Formula & Case & Functional & Remark & Result \\
\hline
a shorted capacitor of wurtzite Al0.75Y0.25N (0001) between Ta-ended TaN(111) electrodes & 8 cation planes thick, ordered alloy with zigzag chains of the rarer cation, rock-salt TaN strained to fit the film, abrupt single-domain model, at the interface that the polarization points toward & r2SCAN+rVV10 & not checked against measurements; the electrode is strained by up to 7.8%; an electrode reconstructed & areal density of contacts from the film's Al to the electrode's Ta 24.2 per nm²; shortest length of contacts from the film's Al to the electrode's Ta 3.01 Å; mean length of contacts from the film's Al to the electrode's Ta 3.16 Å; areal density of contacts from the film's Y to the electrode's Ta 8.1 per nm²; shortest length of contacts from the film's Y to the electrode's Ta 3.43 Å; mean length of contacts from the film's Y to the electrode's Ta 3.43 Å \\
a shorted capacitor of wurtzite Al0.75Sc0.25N (0001) between N-ended TaN(111) electrodes & 8 cation planes thick, ordered alloy with zigzag chains of the rarer cation, rock-salt TaN strained to fit the film, abrupt single-domain model, at the interface that the polarization points toward & r2SCAN+rVV10 & not checked against measurements; an electrode reconstructed & areal density of contacts from the film's Al to the electrode's Ta 8.4 per nm²; shortest length of contacts from the film's Al to the electrode's Ta 3.38 Å; mean length of contacts from the film's Al to the electrode's Ta 3.41 Å; areal density of contacts from the film's Sc to the electrode's Ta 8.4 per nm²; shortest length of contacts from the film's Sc to the electrode's Ta 3.48 Å; mean length of contacts from the film's Sc to the electrode's Ta 3.60 Å \\
(0001)-oriented wurtzite Al$_{0.75}$Sc$_{0.25}$N between short-circuited tantalum-terminated TaC(111) electrodes & abrupt single-domain model, film of 8 cation layers, zigzag-chain ordering of the minority cation, NaCl-type TaC coherently strained to the film, at the interface where P points from the electrode into the film & r2SCAN+rVV10 & not checked against measurements & areal density of contacts from the film's Al to the electrode's Ta 25.1 per nm²; shortest length of contacts from the film's Al to the electrode's Ta 3.21 Å; mean length of contacts from the film's Al to the electrode's Ta 3.23 Å \\